Computed values

AsBa2PRu2 in Imma was studied in BEEF-vdW (remark: doubtful: it includes the strain energy of another functional's geometry), where its energy of mixing from BaRuP and BaRuAs in the P4/nmm structure equals 2.805 meV/atom.

The neutral V_Ge defect (site 3 of 4) in Ge7Si3 in I-4m2 (supercell size: 50 atoms) was studied in DFT-LDA, where its calculated gap between filled and empty levels equals 0.000 eV.

Within hybrid DFT (HSE06), the Mo3NbTi2 (010) surface in Amm2 (6.5 Å thick layer) (remark: doubtful: it includes the strain energy of another functional's geometry) is found to have a surface energy of 2.74 J/m².

the B2BaRh2 (101) surface in I4/mmm (3.7 Å thick layer) was studied in HISS+SOC, where its calculated band gap equals 0.00 eV.

Within PET-OMat-S (machine-learned potential), the Al_Pt defect (next to 3 Mg and 6 Sn) in MgPtSn in P-62m (1 out of 9) is found to have a substitution energy of 2.11 eV.

Within DFT (r2SCAN), the neutral V_N defect (next to 6 W) in Cr2N5W3 in P-6m2 (relative to the pure elements, supercell of 40 atoms) is found to have a formation energy of 0.06 eV.

Within WC, the neutral V_Pd defect (12-fold site) in Pd5SeSn in P4/mmm (relative to the pure elements, supercell of 28 atoms) (remark: doubtful: it includes the strain energy of another functional's geometry) is found to have a formation energy of 1.19 eV.

The Sn_Sb defect in Cs2HPbSb in P21/m (1 out of 8) was studied in hybrid DFT (HSE06) (remark: doubtful), where its calculated widest gap near the Fermi level equals 0.724 eV and its calculated gap between filled and empty levels equals 0.724 eV.

Within rev-vdW-DF2, Fe substituting for V in WVS4 in P-6m2 (1 in 4) is found to have a density of states within about 0.4 eV of the Fermi level of 0.188 states/eV per atom, a net spin moment of the cell of 0.003 μB and a largest spin moment on one atom of 0.001 μB.

Within DFT (PBEsol), MoNi2Si3 in R3m is found to have a density of states within about 0.4 eV of the Fermi level of 0.473 states/eV per atom.

Within DFT (r2SCAN), the neutral Ga_S defect in a sheet of Ga2STe (supercell size: 48 atoms) is found to have a height between the outermost atoms of 4.844 Å, a mean outward shift of the defect site's first shell of neighbours of 0.036 Å and a largest shift of a host atom of 0.240 Å.

Within hybrid DFT (HSE06), the neutral Ba_i defect in B3Ba4N6Na in Im-3m (supercell size: 28 atoms) is found to have a calculated widest gap near the Fermi level of 1.404 eV and a calculated gap between filled and empty levels of 0.000 eV.